DFT results

Within r2SCAN+rVV10, an unsupported 3-cation-layer ZrO<sub>2</sub> (101) slab cleaved from the tetragonal P42/nmc phase (indices w.r.t. 3.6×3.6×5.2 Å cell, O swapped for 2 F on both sides, 4× per side per 45 Å²) (remark: not checked against measurements; it may have no barrier to the lower form; only metastable) is found to have a ⟨d<sub>M</sub>–O⟩ for surface μ_4-O of 2.21 Å and a mean Bader charge of 4-coordinate oxygen at the surface of -1.37 e.
a free-standing HfO<sub>2</sub> slab (parent phase: polar orthorhombic Pca21, orientation: (111), cation layers: 5) (polarization along c, HF adsorbed on both sides, 1 per side per 45 Å² surface cell) was studied in r2SCAN+rVV10 (remark: not checked against measurements), where its mean bond length of oxygen with 4 cation neighbours on the negatively polarised face equals 2.18 Å, its mean net atomic charge from Bader analysis for oxygen bonded to 4 cations on the face at the negative end of the polarisation equals -1.33 e, its mean metal–OH distance for OH bonded to 2 metal atoms at the negative polar face equals 2.14 Å and its mean net charge from Bader analysis of OH with 2 cation neighbours on the polarisation's negative face equals -0.66 e.
Within r2SCAN+rVV10, a free-standing Hf<sub>0.5</sub>Zr<sub>0.5</sub>O<sub>2</sub> slab (parent phase: polar orthorhombic Pca21, orientation: (001), cation layers: 2) (polarization along c, alternating Hf and Zr planes, 1 F⁻ adsorbed on the positive surface and as many O replaced by F on the negative surface per 26 Å² cell) (remark: not checked against measurements; it may have no barrier to the lower form; only metastable) is found to have an average bond length of 4-fold coordinated O at the positive polar surface of 2.17 Å and a ⟨q<sub>Bader</sub>⟩ of O_4c at the positive polar surface of -1.35 e.